Calculated properties

TASK run on Al_Si in the vicinity of the SiO2/Si3N4 heterointerface, 1.1 Å into the amorphous SiO2 from interface 2, at a site bonded to 1 N + 3 O (remark: one site in one model; one charge is only metastable; the same calculation in HSE06 missed its lab check) finished: transition level above valence band of amorphous Si3N4 (0/-1) = -0.36 eV
HSE06 run on a-Al2O3/a-Si3N4 interface with a nearby nitrogen vacancy, 4.1 Å into the amorphous Si3N4 from interface 2, at a site bonded to 2 Si (remark: one site in one model; this method missed its lab check) finished: transition level above valence band of amorphous Si3N4 (+1/0) = 2.93 eV, transition level below conduction band of amorphous Si3N4 (+1/0) = 1.52 eV, transition level above valence band of amorphous Al2O3 (+1/0) = 5.05 eV, transition level below conduction band of amorphous Al2O3 (+1/0) = 0.38 eV, transition level above valence band of amorphous Si3N4 (0/-1) = 2.98 eV, transition level below conduction band of amorphous Si3N4 (0/-1) = 1.46 eV
HSE06 run on Al vacancy near the interface of Si3N4 on the polar faces of Al0.25Ga0.75N, 5.8 Å into the Al0.25Ga0.75N from interface 1, the metal face, (0001), of Al0.25Ga0.75N against Si3N4, at a site bonded to 4 N (remark: one site in one model; this method missed its lab check) finished: transition level above valence band of amorphous Si3N4 (-1/-2) = 1.05 eV, transition level below conduction band of amorphous Si3N4 (-1/-2) = 3.39 eV, transition level above valence band of Al0.25Ga0.75N (-2/-3) = 2.33 eV, transition level below conduction band of Al0.25Ga0.75N (-2/-3) = 1.39 eV, transition level above valence band of amorphous Si3N4 (-2/-3) = 1.51 eV, transition level below conduction band of amorphous Si3N4 (-2/-3) = 2.94 eV